First-principles data

1. La6Mg22Al (space group Fm-3m): r²SCAN density 3.03 g/cm³
2. AgCoSe2O8 (space group C2/m, no. 12): r2SCAN+U (remark: elastically unstable) density 4.72 g/cm³
3. BaSrScO4 (space group I4mm): r²SCAN density 5.01 g/cm³
4. Cs2SiP2 (space group Ibam): r2SCAN+rVV10 density 3.65 g/cm³
5. RuGd3 (space group Pnma, no. 62): r²SCAN density 8.69 g/cm³
6. BaZn3In2O7 (space group P63mc): r²SCAN density 6.20 g/cm³
7. CsCeSiS4 (space group Pnma): r2SCAN+rVV10 density 3.72 g/cm³ [expt.: CsCeSiS4 (orthorhombic): density = 3.656 g/cm³ (single crystal, X-ray density)]
8. Cu3B6O12·H2O (space group Fdd2, no. 43): r²SCAN density 4.10 g/cm³
9. ordered Sr0.5Ca0.5S3 (space group C2, no. 5): r²SCAN density 2.79 g/cm³
10. MoW2Se6 (space group P3m1, no. 156): r2SCAN+rVV10 density 8.13 g/cm³
11. InGeTe3 (space group P2_1/m, no. 11): r2SCAN+rVV10 (remark: elastically unstable) density 6.13 g/cm³
12. Pt5HfMg4 (space group P4/mmm, no. 123): r²SCAN (remark: elastically unstable) density 12.9 g/cm³
13. MgYLa (space group Cmcm, no. 63): r²SCAN density 4.43 g/cm³
14. VPdO4 (space group I4_1md, no. 109): r²SCAN density 5.98 g/cm³
15. Ti4CSb2 (space group I4/mmm, no. 139): r²SCAN density 6.03 g/cm³
16. InPdTeO6 (space group P4_2nm, no. 102): r²SCAN density 6.87 g/cm³